First-principles data

## Nb2Au12ZnNi (I4/mmm)
DFT (LDA) results
remark: doubtful: it includes the strain energy of another functional's geometry
energy of mixing from NbAu6Ni and NbAu6Zn in the P4/mmm structure: -0.928 meV/atom